DFT results

Formula	Symmetry	Theory	Result
Fe₁₄GeV	No. 65	DFT (r2SCAN)	magnitude of e²qQ/h at the Ge site 8.08 MHz; position of the highest-frequency peak in the germanium NQR spectrum 1.33 MHz
Au₂BaGaGe	No. 119	DFT (r2SCAN)	E_form -0.55 eV per atom